Relaxed structures from a DFT study of Bi on Ga's site in GaAs (F-43m)

They can include metastable forms and reference structures, such as a clean host or a free molecule. Learned potentials proposed many of the starting structures, and made any amorphous part.

A periodic cell (As108BiGa107), relaxed in HSE06:
216
Lattice="0 0 -17.0037 17.0042 0 0 0 -17.0043 0" pbc="T T T"
Ga 14.12 -14.12 -16.993
Ga 11.315 -11.315 -17.002
Bi 0.019 -0.019 -16.985
As 7.086 -15.586 -15.586
As 12.746 -15.587 -15.583
As 4.295 -12.709 -15.581
As 9.915 -12.749 -15.585
As 15.587 -12.746 -15.583
As 1.419 -9.916 -15.585
As 7.098 -9.905 -15.58
As 12.749 -9.915 -15.585
As 4.253 -7.086 -15.585
As 9.905 -7.098 -15.58
As 15.586 -7.087 -15.586
As 7.086 -4.253 -15.585
As 12.709 -4.295 -15.581
As 1.414 -4.249 -15.59
As 4.249 -1.414 -15.59
As 9.916 -1.419 -15.585
As 1.606 -15.375 -15.398
As 15.375 -1.606 -15.398
Ga 5.676 -14.166 -14.165
Ga 11.33 -14.168 -14.166
Ga 2.838 -11.329 -14.166
Ga 8.503 -11.334 -14.165
Ga 14.167 -11.33 -14.166
Ga 0 -8.502 -14.166
Ga 5.669 -8.5 -14.166
Ga 11.334 -8.503 -14.165
Ga 2.834 -5.668 -14.17
Ga 8.5 -5.669 -14.166
Ga 14.166 -5.676 -14.165
Ga 5.668 -2.834 -14.17
Ga 11.329 -2.838 -14.166
Ga 8.502 0 -14.166
Ga 2.887 -16.998 -14.117
Ga 14.105 -17.001 -14.106
Ga 17 -14.105 -14.106
Ga 16.998 -2.887 -14.117
As 12.752 -12.752 -12.752
As 1.419 -7.086 -12.751
As 7.084 -7.084 -12.75
As 4.25 -4.25 -12.754
As 1.414 -1.414 -12.755
As 7.086 -1.419 -12.751
As 4.292 -15.583 -12.712
As 9.916 -15.586 -12.748
As 15.586 -15.586 -12.749
As 1.423 -12.709 -12.709
As 7.089 -12.749 -12.748
As 4.255 -9.915 -12.749
As 9.919 -9.919 -12.749
As 15.586 -9.916 -12.748
As 12.749 -7.089 -12.748
As 9.915 -4.255 -12.749
As 15.583 -4.292 -12.712
As 12.709 -1.423 -12.709
Ga 2.839 -14.167 -11.328
Ga 8.504 -14.167 -11.333
Ga 14.168 -14.168 -11.331
Ga 0 -11.309 -11.306
Ga 5.67 -11.335 -11.334
Ga 11.336 -11.336 -11.334
Ga 2.838 -8.5 -11.335
Ga 8.502 -8.502 -11.334
Ga 14.167 -8.504 -11.333
Ga 0.001 -5.694 -11.309
Ga 5.668 -5.668 -11.336
Ga 11.335 -5.67 -11.334
Ga 2.834 -2.834 -11.336
Ga 8.5 -2.838 -11.335
Ga 14.166 -2.839 -11.328
Ga 0 0 -11.331
Ga 5.695 -0.001 -11.31
Ga 11.309 -0.001 -11.306
As 1.418 -15.586 -9.918
As 7.098 -15.581 -9.906
As 12.749 -15.585 -9.915
As 9.92 -12.751 -9.918
As 4.256 -12.749 -9.915
As 15.585 -12.749 -9.915
As 1.424 -9.905 -9.907
As 7.086 -9.918 -9.918
As 12.751 -9.92 -9.918
As 4.254 -7.084 -9.92
As 9.918 -7.086 -9.918
As 15.581 -7.098 -9.906
As 1.419 -4.253 -9.918
As 7.084 -4.254 -9.92
As 12.749 -4.256 -9.915
As 4.253 -1.419 -9.918
As 9.905 -1.424 -9.906
As 15.586 -1.418 -9.918
Ga 0 -14.168 -8.502
Ga 5.671 -14.167 -8.5
Ga 11.336 -14.167 -8.501
Ga 2.839 -11.334 -8.501
Ga 8.503 -11.335 -8.501
Ga 14.167 -11.336 -8.501
Ga 0 -8.504 -8.5
Ga 5.67 -8.502 -8.502
Ga 11.335 -8.503 -8.501
Ga 2.838 -5.669 -8.504
Ga 8.502 -5.67 -8.502
Ga 14.167 -5.671 -8.5
Ga 0 -2.838 -8.502
Ga 5.669 -2.838 -8.504
Ga 11.334 -2.839 -8.501
Ga 2.838 0 -8.502
Ga 8.504 0 -8.5
Ga 14.168 0 -8.502
As 4.256 -15.586 -7.088
As 9.91 -15.582 -7.094
As 15.587 -15.587 -7.087
As 7.086 -12.751 -7.084
As 12.751 -12.751 -7.085
As 1.419 -12.749 -7.089
As 4.255 -9.919 -7.085
As 9.919 -9.919 -7.085
As 15.582 -9.91 -7.094
As 1.424 -7.098 -7.1
As 7.086 -7.086 -7.086
As 12.751 -7.087 -7.084
As 4.255 -4.255 -7.089
As 9.919 -4.255 -7.085
As 15.586 -4.256 -7.088
As 1.419 -1.419 -7.088
As 7.098 -1.424 -7.1
As 12.749 -1.419 -7.089
Ga 2.838 -14.168 -5.674
Ga 8.503 -14.167 -5.668
Ga 14.169 -14.169 -5.672
Ga 0.002 -11.315 -5.689
Ga 5.67 -11.336 -5.668
Ga 11.336 -11.336 -5.668
Ga 2.839 -8.503 -5.67
Ga 8.503 -8.503 -5.669
Ga 14.167 -8.503 -5.668
Ga 0.001 -5.698 -5.695
Ga 5.67 -5.67 -5.67
Ga 11.336 -5.67 -5.668
Ga 2.838 -2.838 -5.675
Ga 8.503 -2.839 -5.67
Ga 14.168 -2.838 -5.674
Ga 0.001 -0.001 -5.674
Ga 5.698 -0.001 -5.695
Ga 11.315 -0.002 -5.689
As 1.421 -15.587 -4.258
As 7.089 -15.585 -4.255
As 12.72 -15.586 -4.284
As 4.252 -12.752 -4.252
As 9.919 -12.751 -4.253
As 15.586 -12.72 -4.284
As 1.419 -9.915 -4.255
As 7.086 -9.92 -4.253
As 12.751 -9.919 -4.253
As 4.256 -7.089 -4.255
As 9.92 -7.087 -4.253
As 15.585 -7.089 -4.255
As 1.422 -4.295 -4.295
As 7.089 -4.256 -4.255
As 12.752 -4.252 -4.252
As 4.295 -1.423 -4.296
As 9.915 -1.419 -4.255
As 15.587 -1.421 -4.259
Ga 2.898 -17.001 -2.899
Ga 0.01 -14.121 -2.884
Ga 17.001 -2.898 -2.899
Ga 14.121 -0.01 -2.884
Ga 5.673 -14.168 -2.836
Ga 11.332 -14.169 -2.835
Ga 2.838 -11.33 -2.837
Ga 8.503 -11.336 -2.837
Ga 14.169 -11.332 -2.835
Ga 0 -8.502 -2.837
Ga 5.671 -8.504 -2.838
Ga 11.336 -8.503 -2.837
Ga 2.839 -5.676 -2.838
Ga 8.504 -5.671 -2.838
Ga 14.168 -5.673 -2.836
Ga 5.676 -2.839 -2.838
Ga 11.33 -2.838 -2.837
Ga 8.502 0 -2.837
As 15.422 -15.422 -1.582
As 1.606 -1.606 -1.629
As 4.255 -15.586 -1.418
As 9.917 -15.587 -1.418
As 1.421 -12.746 -1.417
As 7.089 -12.749 -1.419
As 12.72 -12.72 -1.418
As 4.256 -9.916 -1.418
As 9.91 -9.91 -1.422
As 15.587 -9.917 -1.418
As 1.418 -7.087 -1.419
As 7.098 -7.098 -1.423
As 12.749 -7.089 -1.419
As 4.292 -4.292 -1.421
As 9.916 -4.256 -1.418
As 15.586 -4.255 -1.418
As 7.086 -1.418 -1.419
As 12.746 -1.42 -1.417
Ga 8.502 -14.168 0
Ga 2.898 -14.105 -0.004
Ga 0.001 -11.33 0.001
Ga 5.698 -11.309 0
Ga 2.838 -8.502 0
Ga 8.504 -8.504 0
Ga 14.168 -8.502 0
Ga 0 -5.673 0
Ga 5.695 -5.695 0.001
Ga 11.309 -5.698 0
Ga 2.887 -2.887 -0.006
Ga 14.105 -2.898 -0.004
Ga 8.502 -2.838 0
Ga 5.673 0 0
Ga 11.33 -0.001 0.001

A periodic cell (As108BiGa107, charge +1, net moment 1 μB), relaxed in HSE06:
216
Lattice="0 0 -17.0037 17.0042 0 0 0 -17.0043 0" pbc="T T T"
Ga 5.609 -16.945 -16.976
Ga 2.814 -14.151 -17
Ga 14.191 -8.522 -17
Ga 11.395 -5.727 -16.979
Bi 8.505 -2.837 -17.001
As 1.413 -15.583 -15.586
As 7.083 -15.572 -15.585
As 12.784 -15.556 -15.578
As 4.247 -12.749 -15.586
As 9.921 -12.749 -15.585
As 15.595 -12.744 -15.582
As 1.408 -9.927 -15.582
As 7.083 -9.923 -15.585
As 12.757 -9.923 -15.586
As 4.22 -7.116 -15.578
As 9.92 -7.098 -15.586
As 15.591 -7.089 -15.586
As 1.412 -4.253 -15.585
As 12.766 -4.252 -15.586
As 4.236 -1.415 -15.585
As 15.591 -1.415 -15.585
As 6.916 -4.415 -15.423
As 10.083 -1.248 -15.423
Ga 2.823 -16.996 -14.161
Ga 14.182 -17.001 -14.166
Ga 0 -14.167 -14.166
Ga 5.66 -14.159 -14.161
Ga 11.34 -14.159 -14.166
Ga 2.831 -11.336 -14.166
Ga 8.502 -11.336 -14.165
Ga 14.173 -11.336 -14.165
Ga 0 -8.505 -14.165
Ga 5.665 -8.514 -14.166
Ga 11.344 -8.512 -14.162
Ga 2.823 -5.671 -14.166
Ga 14.18 -5.676 -14.162
Ga 0 -2.834 -14.165
Ga 8.476 -16.942 -14.108
Ga 8.527 -5.727 -14.111
Ga 11.395 -2.859 -14.111
Ga 5.605 -2.808 -14.108
As 4.248 -15.584 -12.751
As 1.416 -12.752 -12.75
As 15.588 -9.919 -12.75
As 12.756 -7.087 -12.75
As 9.928 -15.556 -12.722
As 15.59 -15.583 -12.749
As 12.757 -12.75 -12.749
As 7.084 -12.749 -12.749
As 4.247 -9.922 -12.749
As 9.92 -9.922 -12.749
As 1.414 -7.089 -12.749
As 7.077 -7.115 -12.723
As 4.22 -4.259 -12.722
As 9.92 -4.252 -12.74
As 15.591 -4.252 -12.749
As 1.413 -1.416 -12.749
As 7.083 -1.415 -12.739
As 12.783 -1.409 -12.723
Ga 0.001 -17.001 -11.333
Ga 5.66 -16.996 -11.326
Ga 11.34 -17.001 -11.324
Ga 2.831 -14.167 -11.333
Ga 14.173 -14.168 -11.333
Ga 8.5 -14.15 -11.315
Ga 0 -11.336 -11.334
Ga 5.664 -11.337 -11.333
Ga 11.34 -11.336 -11.333
Ga 2.832 -8.504 -11.333
Ga 8.506 -8.522 -11.316
Ga 14.174 -8.506 -11.332
Ga 0 -5.672 -11.333
Ga 5.665 -5.672 -11.324
Ga 11.344 -5.676 -11.326
Ga 2.814 -2.831 -11.315
Ga 8.502 -2.834 -11.321
Ga 14.19 -2.838 -11.315
As 1.416 -15.584 -9.918
As 7.084 -15.583 -9.916
As 12.757 -15.583 -9.916
As 4.248 -12.752 -9.918
As 15.588 -12.752 -9.918
As 9.923 -12.744 -9.911
As 1.416 -9.92 -9.918
As 7.08 -9.927 -9.911
As 12.756 -9.92 -9.918
As 4.247 -7.089 -9.916
As 9.92 -7.089 -9.915
As 15.588 -7.088 -9.918
As 1.408 -4.255 -9.911
As 7.083 -4.252 -9.915
As 12.757 -4.252 -9.915
As 4.247 -1.415 -9.916
As 9.92 -1.415 -9.915
As 15.595 -1.412 -9.911
Ga 2.831 -17 -8.502
Ga 8.502 -17 -8.502
Ga 14.173 -17.001 -8.501
Ga 0 -14.168 -8.502
Ga 5.664 -14.167 -8.502
Ga 11.34 -14.167 -8.502
Ga 2.832 -11.336 -8.502
Ga 8.503 -11.337 -8.502
Ga 14.172 -11.336 -8.502
Ga 0 -8.504 -8.502
Ga 5.664 -8.505 -8.501
Ga 11.341 -8.505 -8.502
Ga 2.831 -5.672 -8.502
Ga 8.502 -5.673 -8.502
Ga 14.173 -5.672 -8.502
Ga 0 -2.834 -8.501
Ga 5.664 -2.834 -8.502
Ga 11.341 -2.834 -8.502
As 4.247 -15.583 -7.088
As 9.92 -15.583 -7.089
As 15.588 -15.584 -7.086
As 1.416 -12.752 -7.086
As 12.756 -12.752 -7.086
As 7.08 -12.745 -7.093
As 4.248 -9.92 -7.086
As 9.924 -9.927 -7.094
As 15.588 -9.92 -7.086
As 1.416 -7.087 -7.086
As 7.084 -7.089 -7.089
As 12.757 -7.089 -7.088
As 4.247 -4.252 -7.089
As 9.921 -4.253 -7.089
As 15.595 -4.255 -7.094
As 1.409 -1.412 -7.093
As 7.083 -1.415 -7.089
As 12.757 -1.416 -7.089
Ga 0 -17 -5.671
Ga 5.665 -17.001 -5.679
Ga 11.344 -16.996 -5.679
Ga 2.832 -14.168 -5.67
Ga 8.506 -14.151 -5.687
Ga 14.173 -14.167 -5.671
Ga 0 -11.336 -5.67
Ga 5.664 -11.336 -5.671
Ga 11.34 -11.336 -5.671
Ga 2.831 -8.505 -5.671
Ga 8.5 -8.523 -5.689
Ga 14.173 -8.504 -5.67
Ga 0 -5.672 -5.671
Ga 5.66 -5.676 -5.679
Ga 11.339 -5.671 -5.679
Ga 2.814 -2.838 -5.688
Ga 8.502 -2.834 -5.683
Ga 14.191 -2.831 -5.688
As 1.414 -15.583 -4.255
As 7.077 -15.558 -4.28
As 12.755 -15.585 -4.254
As 4.247 -12.75 -4.255
As 15.588 -12.752 -4.254
As 9.92 -12.749 -4.255
As 1.416 -9.92 -4.254
As 7.084 -9.922 -4.255
As 12.757 -9.922 -4.255
As 4.248 -7.087 -4.254
As 9.928 -7.116 -4.283
As 15.59 -7.089 -4.255
As 1.413 -4.252 -4.255
As 7.083 -4.253 -4.266
As 12.784 -4.26 -4.282
As 4.221 -1.409 -4.28
As 9.921 -1.415 -4.266
As 15.59 -1.415 -4.255
Ga 8.53 -16.945 -2.893
Ga 8.476 -5.73 -2.897
Ga 5.609 -2.861 -2.893
Ga 11.398 -2.808 -2.897
Ga 2.823 -17.001 -2.837
Ga 14.18 -16.996 -2.842
Ga 0 -14.167 -2.838
Ga 5.665 -14.159 -2.837
Ga 11.345 -14.159 -2.842
Ga 2.831 -11.336 -2.838
Ga 8.502 -11.336 -2.838
Ga 14.174 -11.337 -2.838
Ga 0.001 -8.505 -2.838
Ga 5.66 -8.512 -2.842
Ga 11.34 -8.514 -2.837
Ga 2.823 -5.676 -2.842
Ga 14.182 -5.672 -2.837
Ga 0 -2.834 -2.838
As 10.083 -4.415 -1.587
As 6.925 -1.257 -1.577
As 4.221 -15.558 -1.425
As 9.921 -15.572 -1.419
As 15.59 -15.583 -1.418
As 1.409 -12.745 -1.422
As 7.083 -12.749 -1.419
As 12.757 -12.749 -1.418
As 4.247 -9.922 -1.419
As 9.92 -9.923 -1.419
As 15.595 -9.927 -1.422
As 1.413 -7.089 -1.418
As 7.083 -7.099 -1.419
As 12.783 -7.115 -1.425
As 4.236 -4.253 -1.419
As 15.591 -4.252 -1.419
As 1.412 -1.415 -1.419
As 12.767 -1.415 -1.419
Ga 0 -17 0
Ga 11.398 -16.942 -0.026
Ga 8.502 -14.155 0
Ga 14.191 -14.15 -0.002
Ga 0 -11.337 0.001
Ga 5.664 -11.336 0
Ga 11.341 -11.336 0
Ga 2.814 -8.523 -0.003
Ga 8.502 -8.517 0
Ga 0 -5.673 0
Ga 5.605 -5.73 -0.026
Ga 2.819 -2.834 0
Ga 14.185 -2.834 0

A periodic cell (As108BiGa107, charge +2), relaxed in HSE06:
216
Lattice="0 0 -17.0037 17.0042 0 0 0 -17.0043 0" pbc="T T T"
Ga 2.839 -14.176 -17.001
Ga 5.674 -11.341 -17.001
As 1.42 -15.592 -15.59
As 7.086 -15.588 -15.587
As 12.751 -15.588 -15.588
As 4.254 -12.757 -15.588
As 9.918 -12.755 -15.588
As 15.587 -12.757 -15.591
As 1.419 -9.921 -15.593
As 7.089 -9.922 -15.59
As 12.749 -9.92 -15.591
As 4.255 -7.085 -15.591
As 9.913 -7.081 -15.592
As 15.584 -7.082 -15.594
As 1.417 -4.246 -15.592
As 7.085 -4.248 -15.588
As 12.748 -4.246 -15.591
As 4.253 -1.416 -15.588
As 9.918 -1.416 -15.588
As 15.583 -1.411 -15.593
Ga 5.671 -14.173 -14.172
Ga 11.331 -14.175 -14.175
Ga 17 -14.184 -14.183
Ga 14.157 -11.35 -14.186
Ga 2.837 -11.339 -14.183
Ga 8.502 -11.34 -14.174
Ga 0 -8.502 -14.194
Ga 5.682 -8.497 -14.183
Ga 11.321 -8.508 -14.185
Ga 2.848 -5.654 -14.186
Ga 8.502 -5.664 -14.174
Ga 14.167 -5.664 -14.187
Ga 0.006 -2.819 -14.185
Ga 5.673 -2.829 -14.175
Ga 11.333 -2.831 -14.173
Ga 2.838 0 -14.174
Ga 8.502 0 -14.172
Ga 14.166 0.001 -14.174
As 4.254 -15.59 -12.756
As 9.918 -15.588 -12.755
As 15.587 -15.591 -12.757
As 1.429 -12.772 -12.771
As 7.087 -12.756 -12.756
As 12.749 -12.757 -12.757
As 4.269 -9.931 -12.771
As 9.915 -9.92 -12.757
As 15.585 -9.921 -12.777
As 1.419 -7.082 -12.777
As 7.089 -7.084 -12.757
As 12.731 -7.07 -12.775
As 4.255 -4.247 -12.757
As 9.915 -4.246 -12.758
As 15.573 -4.229 -12.775
As 1.417 -1.412 -12.757
As 7.085 -1.415 -12.755
As 12.748 -1.413 -12.758
Ga 16.956 -11.398 -11.396
Ga 14.105 -8.551 -11.401
Ga 2.895 -8.454 -11.396
Ga 0.049 -5.603 -11.401
Ga 2.836 -14.185 -11.337
Ga 8.502 -14.174 -11.339
Ga 14.157 -14.187 -11.349
Ga 11.32 -11.35 -11.349
Ga 5.683 -11.339 -11.337
Ga 8.502 -8.502 -11.342
Ga 5.685 -5.655 -11.35
Ga 11.319 -5.665 -11.339
Ga 2.848 -2.818 -11.35
Ga 8.502 -2.829 -11.34
Ga 14.167 -2.817 -11.34
Ga 0 0 -11.342
Ga 5.672 0 -11.339
Ga 11.332 0.001 -11.34
As 15.448 -6.945 -10.059
As 1.549 -10.051 -10.043
As 1.419 -15.594 -9.921
As 7.089 -15.591 -9.922
As 12.749 -15.591 -9.92
As 4.269 -12.771 -9.93
As 9.915 -12.757 -9.919
As 15.585 -12.777 -9.921
As 7.092 -9.921 -9.921
As 12.73 -9.921 -9.921
As 4.275 -7.083 -9.921
As 9.912 -7.082 -9.922
As 1.419 -4.227 -9.922
As 7.089 -4.247 -9.92
As 12.731 -4.229 -9.934
As 4.255 -1.413 -9.919
As 9.913 -1.411 -9.923
As 15.584 -1.41 -9.922
Ga 14.11 -11.398 -8.551
Ga 2.895 -5.608 -8.551
Ga 0 -14.195 -8.502
Ga 5.683 -14.185 -8.495
Ga 11.323 -14.184 -8.507
Ga 8.503 -11.342 -8.501
Ga 5.692 -8.503 -8.502
Ga 11.312 -8.502 -8.502
Bi 16.998 -8.496 -8.508
Ga 8.502 -5.662 -8.502
Ga 14.105 -5.603 -8.453
Ga 0 -2.81 -8.502
Ga 5.682 -2.82 -8.507
Ga 11.321 -2.819 -8.496
Ga 2.84 -0.001 -8.501
Ga 8.502 0 -8.5
Ga 14.164 0 -8.502
Ga 2.898 -11.4 -8.446
As 4.257 -15.593 -7.084
As 9.916 -15.592 -7.082
As 15.585 -15.594 -7.083
As 1.422 -12.782 -7.08
As 7.091 -12.759 -7.084
As 12.735 -12.772 -7.073
As 4.279 -9.924 -7.08
As 9.913 -9.921 -7.083
As 7.092 -7.083 -7.083
As 12.73 -7.083 -7.083
As 4.269 -4.233 -7.073
As 9.915 -4.247 -7.084
As 15.585 -4.227 -7.083
As 1.419 -1.411 -7.083
As 7.089 -1.414 -7.082
As 12.749 -1.413 -7.084
As 15.463 -10.051 -6.953
As 1.549 -6.961 -6.953
Ga 2.851 -14.19 -5.651
Ga 8.504 -14.176 -5.663
Ga 14.169 -14.185 -5.665
Ga 5.688 -11.353 -5.651
Ga 11.323 -11.339 -5.665
Ga 8.503 -8.503 -5.662
Ga 5.683 -5.666 -5.665
Ga 11.32 -5.655 -5.654
Ga 2.837 -2.821 -5.665
Ga 8.502 -2.83 -5.664
Ga 14.156 -2.818 -5.654
Ga 0.001 -0.001 -5.662
Ga 5.674 -0.002 -5.663
Ga 11.332 0 -5.664
Ga 0.056 -11.4 -5.604
Ga 2.898 -8.558 -5.604
Ga 14.11 -8.453 -5.607
Ga 16.955 -5.608 -5.606
As 1.418 -15.593 -4.245
As 7.087 -15.589 -4.248
As 12.75 -15.59 -4.248
As 4.257 -12.759 -4.245
As 9.918 -12.757 -4.248
As 15.576 -12.772 -4.233
As 1.422 -9.924 -4.223
As 7.091 -9.921 -4.245
As 12.735 -9.931 -4.232
As 4.269 -7.074 -4.233
As 9.915 -7.085 -4.247
As 15.585 -7.083 -4.227
As 1.428 -4.233 -4.233
As 7.087 -4.248 -4.248
As 12.749 -4.247 -4.247
As 4.254 -1.415 -4.248
As 9.918 -1.416 -4.249
As 15.587 -1.413 -4.247
Ga 0.007 -14.185 -2.82
Ga 5.675 -14.177 -2.827
Ga 11.335 -14.173 -2.831
Ga 2.851 -11.353 -2.814
Ga 8.504 -11.341 -2.828
Ga 14.169 -11.339 -2.819
Ga 0 -8.503 -2.809
Ga 5.683 -8.509 -2.82
Ga 11.322 -8.497 -2.82
Ga 2.836 -5.666 -2.819
Ga 8.502 -5.665 -2.83
Ga 14.157 -5.655 -2.817
Ga 5.671 -2.833 -2.831
Ga 11.331 -2.829 -2.829
Ga 17 -2.82 -2.82
Ga 2.839 -0.002 -2.828
Ga 8.503 -0.001 -2.831
Ga 14.167 0 -2.83
As 4.254 -15.589 -1.415
As 9.919 -15.588 -1.416
As 15.584 -15.591 -1.413
As 1.418 -12.759 -1.411
As 7.087 -12.756 -1.415
As 12.75 -12.756 -1.415
As 4.257 -9.921 -1.411
As 9.916 -9.922 -1.413
As 15.585 -9.921 -1.41
As 1.419 -7.083 -1.41
As 7.089 -7.082 -1.413
As 12.749 -7.084 -1.413
As 4.254 -4.248 -1.415
As 9.918 -4.248 -1.417
As 15.587 -4.247 -1.413
As 1.42 -1.414 -1.413
As 7.086 -1.417 -1.416
As 12.751 -1.415 -1.417
Ga 8.503 -14.174 0.001
Ga 14.167 -14.174 0
Ga 0.001 -11.342 0.001
Ga 11.332 -11.34 0
Ga 2.84 -8.503 0.001
Ga 8.502 -8.504 0
Ga 14.164 -8.502 0
Ga 0 -5.662 0
Ga 5.672 -5.665 0
Ga 11.332 -5.664 -0.001
Ga 2.838 -2.83 0
Ga 8.502 -2.832 0
Ga 14.166 -2.829 -0.001
Ga 0.002 0 0
Ga 5.671 -0.001 0.001
Ga 11.334 0 0

A periodic cell (As108BiGa107, charge +2), relaxed in HSE06:
216
Lattice="0 0 -17.0037 17.0042 0 0 0 -17.0043 0" pbc="T T T"
Ga 5.602 -16.939 -16.955
Ga 2.818 -14.154 -16.998
Ga 14.185 -8.516 -16.997
Ga 11.399 -5.731 -16.949
As 1.412 -15.583 -15.586
As 7.082 -15.563 -15.585
As 12.772 -15.569 -15.575
As 4.246 -12.748 -15.587
As 9.921 -12.747 -15.585
As 15.591 -12.75 -15.584
As 1.413 -9.923 -15.584
As 7.083 -9.926 -15.585
As 12.758 -9.924 -15.585
As 4.233 -7.104 -15.575
As 9.924 -7.112 -15.582
As 15.593 -7.09 -15.586
As 1.411 -4.253 -15.585
As 12.781 -4.255 -15.582
As 4.227 -1.414 -15.585
As 15.594 -1.415 -15.585
As 6.96 -4.382 -15.455
As 10.05 -1.292 -15.456
Ga 2.817 -16.99 -14.156
Ga 14.185 -17.002 -14.167
Ga -0.001 -14.166 -14.165
Ga 5.654 -14.153 -14.156
Ga 11.339 -14.156 -14.167
Ga 2.83 -11.335 -14.166
Ga 8.503 -11.337 -14.164
Ga 14.176 -11.338 -14.165
Ga 0.002 -8.508 -14.165
Ga 5.666 -8.517 -14.167
Ga 11.353 -8.522 -14.153
Ga 2.82 -5.671 -14.167
Ga 14.19 -5.684 -14.153
Ga 0.001 -2.835 -14.164
Ga 8.453 -16.943 -14.109
Ga 8.557 -5.731 -14.107
Ga 11.399 -2.889 -14.107
Ga 5.607 -2.785 -14.108
As 1.416 -12.752 -12.751
As 15.589 -9.921 -12.75
As 4.247 -15.583 -12.749
As 9.931 -15.569 -12.734
As 15.59 -15.584 -12.75
As 12.757 -12.751 -12.749
As 7.085 -12.749 -12.749
As 4.248 -9.921 -12.75
As 9.92 -9.925 -12.747
As 1.415 -7.089 -12.749
As 7.074 -7.103 -12.735
As 12.759 -7.09 -12.747
As 4.233 -4.263 -12.734
As 9.924 -4.255 -12.726
As 15.593 -4.252 -12.748
As 1.413 -1.417 -12.749
As 7.083 -1.414 -12.729
As 12.771 -1.406 -12.735
Ga 0 -17.001 -11.332
Ga 5.654 -16.99 -11.319
Ga 11.339 -17.002 -11.321
Ga 2.829 -14.165 -11.331
Ga 8.497 -14.157 -11.322
Ga 14.173 -14.168 -11.333
Ga 0.001 -11.337 -11.333
Ga 5.665 -11.336 -11.332
Ga 11.341 -11.338 -11.33
Ga 2.832 -8.505 -11.333
Ga 8.509 -8.517 -11.321
Ga 14.177 -8.509 -11.329
Ga 0.002 -5.673 -11.33
Ga 5.666 -5.671 -11.321
Ga 11.353 -5.685 -11.316
Ga 2.82 -2.829 -11.322
Ga 8.502 -2.834 -11.312
Ga 14.185 -2.841 -11.321
As 1.415 -15.584 -9.919
As 7.084 -15.582 -9.915
As 12.756 -15.584 -9.916
As 4.248 -12.751 -9.919
As 15.588 -12.752 -9.918
As 9.922 -12.75 -9.915
As 1.416 -9.919 -9.919
As 7.082 -9.923 -9.915
As 12.756 -9.921 -9.917
As 4.248 -7.088 -9.917
As 9.92 -7.09 -9.913
As 15.589 -7.087 -9.917
As 1.413 -4.254 -9.915
As 7.083 -4.253 -9.913
As 12.758 -4.252 -9.913
As 4.246 -1.416 -9.916
As 9.921 -1.415 -9.913
As 15.591 -1.414 -9.915
Ga 2.829 -17 -8.503
Ga 8.502 -16.998 -8.502
Ga 14.174 -17.001 -8.502
Ga 0 -14.168 -8.502
Ga 5.664 -14.165 -8.503
Ga 11.34 -14.166 -8.502
Ga 2.832 -11.336 -8.502
Ga 8.504 -11.336 -8.502
Ga 14.173 -11.337 -8.501
Ga 0.001 -8.505 -8.501
Ga 5.665 -8.506 -8.502
Ga 11.341 -8.508 -8.5
Ga 2.83 -5.672 -8.502
Ga 8.503 -5.674 -8.501
Ga 14.176 -5.673 -8.5
Ga 0 -2.836 -8.502
Ga 5.662 -2.834 -8.502
Ga 11.342 -2.835 -8.502
As 4.245 -15.582 -7.09
As 9.919 -15.583 -7.09
As 15.587 -15.584 -7.087
As 1.415 -12.751 -7.087
As 12.755 -12.752 -7.086
As 7.08 -12.747 -7.091
As 4.248 -9.919 -7.087
As 9.922 -9.923 -7.089
As 15.588 -9.919 -7.086
As 1.416 -7.087 -7.086
As 7.085 -7.089 -7.089
As 12.756 -7.089 -7.087
As 4.247 -4.251 -7.09
As 9.921 -4.253 -7.091
As 15.591 -4.254 -7.089
As 1.411 -1.413 -7.091
As 7.082 -1.414 -7.093
As 12.757 -1.416 -7.089
Ga -0.001 -17 -5.673
Ga 5.664 -17 -5.686
Ga 11.35 -16.99 -5.685
Ga 2.83 -14.167 -5.671
Ga 8.508 -14.154 -5.684
Ga 14.175 -14.165 -5.673
Ga 0 -11.336 -5.67
Ga 5.664 -11.335 -5.673
Ga 11.34 -11.335 -5.672
Ga 2.829 -8.507 -5.673
Ga 8.497 -8.516 -5.682
Ga 14.173 -8.505 -5.67
Ga -0.001 -5.672 -5.672
Ga 5.654 -5.682 -5.685
Ga 11.339 -5.671 -5.682
Ga 2.818 -2.84 -5.684
Ga 8.501 -2.833 -5.692
Ga 14.184 -2.829 -5.682
As 1.412 -15.582 -4.256
As 7.069 -15.565 -4.274
As 12.757 -15.583 -4.255
As 15.587 -12.751 -4.254
As 4.245 -12.748 -4.256
As 9.919 -12.748 -4.256
As 1.415 -9.919 -4.254
As 7.084 -9.922 -4.256
As 12.756 -9.921 -4.254
As 4.247 -7.088 -4.255
As 9.93 -7.103 -4.269
As 15.589 -7.088 -4.254
As 1.412 -4.251 -4.256
As 7.082 -4.252 -4.275
As 12.771 -4.263 -4.269
As 4.229 -1.402 -4.273
As 9.921 -1.414 -4.275
As 15.591 -1.416 -4.256
Ga 8.551 -16.938 -2.9
Ga 8.453 -5.729 -2.895
Ga 5.603 -2.882 -2.899
Ga 11.398 -2.785 -2.895
Ga 2.816 -17 -2.838
Ga 14.187 -16.99 -2.848
Ga -0.001 -14.165 -2.838
Ga 5.664 -14.152 -2.838
Ga 11.35 -14.153 -2.848
Ga 2.829 -11.335 -2.838
Ga 8.502 -11.335 -2.84
Ga 14.174 -11.336 -2.837
Ga 0 -8.506 -2.837
Ga 5.654 -8.518 -2.848
Ga 11.339 -8.517 -2.836
Ga 2.817 -5.682 -2.848
Ga 14.185 -5.67 -2.836
Ga 0 -2.834 -2.84
As 6.946 -1.277 -1.557
As 10.051 -4.383 -1.542
As 4.229 -15.565 -1.432
As 9.921 -15.563 -1.42
As 15.591 -15.582 -1.418
As 1.411 -12.747 -1.422
As 7.082 -12.745 -1.42
As 12.757 -12.749 -1.417
As 4.246 -9.922 -1.418
As 9.921 -9.925 -1.419
As 15.591 -9.923 -1.42
As 1.413 -7.089 -1.418
As 7.082 -7.108 -1.419
As 12.771 -7.103 -1.428
As 4.227 -4.252 -1.42
As 15.594 -4.253 -1.419
As 1.41 -1.414 -1.42
As 12.777 -1.414 -1.42
Ga 0 -16.998 0
Ga 11.398 -16.943 -0.049
Ga 14.184 -14.156 -0.005
Ga 8.502 -14.146 -0.001
Ga 0 -11.336 0.002
Ga 5.662 -11.335 0
Ga 11.342 -11.336 0.001
Ga 2.82 -8.516 -0.005
Ga 8.502 -8.526 0
Ga 0.001 -5.674 0.001
Ga 5.607 -5.729 -0.049
Ga 2.81 -2.833 0
Bi 8.495 -2.827 -0.006
Ga 14.194 -2.834 0
